DFT results

## interstitial H near the interface of amorphous HfO2 on monolayer WSe2, 5.6 Å into the amorphous HfO2 from interface 2, bonded to 1 O at charge +1, bonded to 3 Hf at charge -1
TASK results
remark: one site in one model; shallow levels aren't counted
most stable charge state from VBM to CBM of ML WSe$_{2}$: 1 e

## Ru (ruthenium) (P6$_{3}$/mmc), Si atom adsorption on the (0001) surface, unreconstructed vicinal (01$\bar{1}$9), ⟨terrace width⟩ = 10.5 Å, A-B alternating steps, B step close-packed with triangular microfacet, linear density one Si per 8.1 Å of step, Si at the step with 1, 2 and 2 Ru neighbours at the step foot, terrace and step edge respectively
r²SCAN+rVV10 on rescaled PBEsol geometries results
remark: not checked against measurements
energy relative to the most stable terrace site: -0.74 eV

## reaction MoH2Cp2* → MoHCp2* + H* on Si-terminated tetragonal MoSi2(112) precovered with 6.1 Cl per nm², lateral cell area: 1.65 nm²
r²SCAN+rVV10//rev-vdW-DF2 results
remark: the same calculation in rev-vdW-DF2 missed its lab check on clean surfaces' barriers; the surface itself rearranges; includes a transfer of charge that depends on the cell, and is probably overstated; the layer rearranges into a higher form than its reference, and a lower one may exist; the search may have missed a lower arrangement of the layer; may include a further rebuilding of the surface; getting through the layer probably has a higher barrier
E$_{TS}$ − E$_{IS}$, with the adsorbed reactant as initial state: 0.41 eV

## m-zirconia, Cl–Sc complex (ClO–ScZr), charge -1, spin 1/2, on the O site with 3 Zr at a mean 2.09 Å, about C1 symmetry, nucleus: Zr with 6 O at 2.11 to 2.28 Å and 1 Cl at 2.44 Å, with the most spin
DD-PBE0 on HSE06 geometries results
remark: hardly checked against measurements for such a metal; the orbital term is left out, and may be large; the isotropic part lacks core polarization
b(⁹¹Zr) (axial hf coupling, A∥ = a + 2b): -10.6 MHz

## AlCl3 adsorbate on Al-terminated RuAl(100) bearing 22.3 Ru atoms nm⁻², 1.07 nm² cell
rev-vdW-DF2 results
remark: the surface itself rearranges; the layer rearranges into a lower form than its reference; an adsorbed state may be short-lived; it may split as it lands; the layer has a lower arrangement that the search missed; the layer is metastable
shortest Al-Ru distance (adsorbate Al, surface Ru): 2.45 Å
shortest Cl-Ru distance (adsorbate Cl, surface Ru): 2.39 Å
d$_{max}$(Al-Cl) within the adsorbate: 2.44 Å

## Ga vacancy (V_Ga) near the heterojunction of pseudomorphic Al$_{0.5}$Ga$_{0.5}$N with GaN(0001), 1.6 Å inside GaN from its N-polar (000$\bar{1}$) interface with Al$_{0.5}$Ga$_{0.5}$N (interface 2), bonded to 4 N
DFT-HSE06 results
remark: one site in one model; a metastable level; the defect moves or rebonds away from this site; not converged with the cell's size; this method missed its lab check
(+3/+2) charge transition level above the VBM of GaN: 1.03 eV
depth of the (+3/+2) level below the GaN conduction band minimum: 2.18 eV
(+3/+2) charge transition level above the VBM of Al$_{0.5}$Ga$_{0.5}$N: 1.34 eV
depth of the (+3/+2) level below the Al$_{0.5}$Ga$_{0.5}$N conduction band minimum: 2.81 eV

## α-alumina (R$\bar{3}$c), Au substitutional on Al (AuAl), spin state with total moment 1 μB for defect charge +1 and 2 μB for defect charge 0
DFT-HSE06 results
remark: such values missed their lab check
luminescence band width at 0 K for capture of an electron by the defect with charge +1: 0.76 eV
full width at half maximum of the emission band at 0 K for hole capture at charge 0: 0.67 eV

## H interstitial near the interface of pseudomorphic Al$_{0.25}$Ga$_{0.75}$As with GaAs(001), 2.8 Å into the Al0.25Ga0.75As from interface 1, bonded to 1 As + 1 Ga at charge +1, bonded to 1 Al at charge -1
DFT-HSE06 results
remark: one site in one model
M$_{tot}$ (spin) for charge state 0: 1 μB
shortest bond length of the H atom, to Ga, charge state 0: 1.671 Å
IAO partial charge on H (charge state 0): -0.07 e
largest atomic Hirshfeld spin population, on As, charge state 0: 0.33 μB

## cubic calcium fluoride, La–O complex (LaCa–OF), charge 0, atom: O with 1 La at 2.17 Å, 3 Ca at 2.31 Å and 3 F at 2.81 to 2.82 Å, part of the defect
r²SCAN ΔSCF results
remark: such values missed their lab check
O 1s core-level binding energy shift relative to substitutional O on the F site in charge state -1: 1.39 eV
initial-state term of ΔE$_{B}$(O 1s) (reference: O on the F site, defect charge -1): 1.47 eV
final-state screening term in ΔE$_{B}$(O 1s) relative to O_F(q = -1): -0.08 eV

## cubic Y2O3 (Ia-3), Ge on Y's site, on the Y site with 6 O neighbours at a mean 2.28 Å, net spin 0 μB at charge -1 and 1 μB at charge -2, in a metastable form at charge -1
DFT-HSE06 results
remark: one vibration describes it poorly; from an extrapolated curve; such barriers missed their lab check, and real ones can be far lower
Marcus electron-capture barrier, q = -1: 0.12 eV

## amorphous In-Zn mixed oxide with a molar In-to-Zn ratio of 1:2, Zn atom (bonded to 4 O; 3.98 Å from the defect) at an O vacancy (charge +2; the missing O was bonded to 2 In and 2 Zn; nearest metals In at 2.4 Å, Zn at 2.5 Å, Zn at 2.7 Å, In at 2.8 Å and Zn at 2.9 Å)
DFT-r2SCAN results
remark: not checked against measurements; a learned potential made the glass; includes a lasting rearrangement of the glass; without the cell's charged background, about 0.2 eV higher per unit of positive charge; with the core hole its sign may differ
initial-state contribution to the Zn 1s binding energy shift from the average over Zn atoms in the defect-free film: 0.40 eV
change in the atom's initial-state Zn 1s binding energy on introducing the defect: 0.30 eV

## initially clean Rh(100) after adsorption of 13.9 Br atoms per nm², A = 1.15 nm² per surface cell
r²SCAN+rVV10 results
remark: a rebuilt layer, which a real surface needn't reach; from a provisional projection; its electronic state is in doubt
mean ICOHP of the intact Rh–Rh back bonds before modification, for surface Rh bonded to 2 Br of the added atoms: -1.31 eV
ICOHP_avg,after of retained Rh–Rh back bonds for surface Rh coordinated by 2 added Br: -1.30 eV

## a 4-atom Zn cluster on hydroxylated monoclinic HfO2(-111), with 2.3 terminal OH and 2.3 bridging OH per nm², unreacted with the surface
r²SCAN+rVV10 results
remark: this method missed its lab check
energy of the heaped or upright form relative to the flat-lying form: -0.14 eV

## a-SiOCN containing 11 at.% H (Si$_{40}$O$_{40}$N$_{18}$C$_{10}$H$_{14}$ cell), reaction Si-C + CH3OH → Si-OCH3 + H-C of one molecule with one Si-C bond, typical-bond average, N = 3
PBE0-D3(BJ) on r²SCAN+rVV10 geometries results
remark: the same calculation in r2SCAN+rVV10 missed its lab check on reaction energies; the glass is a bond-switching model
net reaction energy E$_{rxn}$ (reference: molecule in vacuum and empty glass matrix, negative values favorable): 0.81 eV

## aqueous Si-O bond cleavage of Si(OH)$_{3}$-OAl(OH)$_{3}$⁻ (Al silicate cluster model) by H$_{3}$PO$_{4}$, extra explicit waters: 3, etchant: 1 M, mechanism: associative
ωB97M-V/SMD//B3LYP-D4 results
remark: this method missed its lab check; includes the metal's uptake of water; the metal may hold too few waters; forms with a further bridge, which can be much lower, were left out
electronic energy ΔE of the first TS (formation of the silicon-oxygen bond) with the isolated reactants as zero: -55.6 kJ/mol
electronic energy of adduct IM1 with respect to the separated reactants: -57.7 kJ/mol

## rhombohedral lanthanum aluminate, N–H complex ($\mathrm{N_{O}}$–$\mathrm{H_{i}}$), charge 0, C1 symmetry, atom: the defect's H, with 1 N and 2 La as neighbours
DFT-r2SCAN results
d(H···O) in N–H···O (nearest facing acceptor): 2.02 Å
donor–acceptor distance d(N···O) for the closest acceptor faced by N–H: 2.72 Å
θ(N-H...O) to the closest acceptor in front of the N-H bond: 125 deg